First-principles data

rutile TiO2 with 2 Ti replaced by Ga and 1 oxygen vacancy in a supercell of 8 formula units, lowest-energy configuration found, (001) film under 0% biaxial strain, space group Cm / HSE06 on r2SCAN+rVV10 geometries (remark: not checked against measurements) / calculated energy gap: 3.69 eV
tetragonal Hf0.5Zr0.5O2 in P42/nmc with Y at 3.12% and Gd at 3.12% of the cation sites and O vacancies at 1.56% of the O sites for charge neutrality, zero external stress, random alloy modelled by one Hf15Zr15YGdO63 SQS / DFT-PBEsol (remark: not checked against measurements; 4f levels left out) / calculated energy gap (counting any defect levels): 4.11 eV
TiO2 in the rutile structure, (110) film strained 50% of the way to the lattice of IrO2, space group Cmm2 / DD-PBE0 on r2SCAN+rVV10 geometries (remark: not checked against measurements) / calculated energy gap: 3.10 eV
vacancy-compensated Sr-doped HfO2 (monoclinic, P21/c) with 3.12% Sr on cation sites and 1.56% vacancies on O sites, film constrained in plane to the (111) net of the polar phase, biaxially strained by +3%, own lowest-energy orientation, alloy modeled by one Hf31SrO63 SQS / DFT-PBEsol (remark: not checked against measurements) / calculated energy gap (counting any defect levels): 3.71 eV
tetragonal ZrO2 in P42/nmc with Si on 6.25% of cation sites, dopants filling adjacent cation planes in sequence, normal to b of the polar phase, Zr30Si2O64 cell at its equilibrium lattice parameters / DFT-PBEsol (remark: not checked against measurements) / calculated energy gap (counting any defect levels): 4.07 eV
tetragonal Hf0.5Zr0.5O2 in P42/nmc with La at 6.25% and Si at 3.12% of the cation sites and O vacancies at 1.56% of the O sites for charge neutrality, zero external stress, random alloy modelled by one Zr15Hf14La2SiO63 SQS / HSE06 on r2SCAN+rVV10 geometries (remark: not checked against measurements) / calculated energy gap (counting any defect levels): 5.77 eV
rutile cell of 8 TiO2 formula units in which zirconium replaces 4 of the titanium atoms, single SQS, zero stress, space group Cm / DD-PBE0 on r2SCAN+rVV10 geometries (remark: not checked against measurements; its symmetry isn't settled) / calculated energy gap: 3.76 eV
Er-doped rocksalt GaN with 50% of the cation sites substituted, zero external stress, random alloy modelled by one Ga24Er24N48 SQS / HSE06 on r2SCAN+rVV10 geometries (remark: this method missed its lab check; 4f levels left out) / calculated energy gap (counting any defect levels): 2.40 eV